First-principles data

| compound | system | method | remark | number of the slab's bonds left broken (between the atoms that remain, after relaxing) | number of new bonds in the slab (between the atoms that remain, after relaxing) |
|---|---|---|---|---|---|
| Mo(110) + 0.5 ML O (3-fold hollow, 2×1) | one impact of a neutral 25 eV Kr atom, incident along the normal, on a line that passes 0.97 Å from Mo 0.1 Å below the top and 1.70 Å from Mo at the top, slab at 0 K | RPBE molecular dynamics | not checked against measurements; one trajectory, not a mean | 1 | 1 |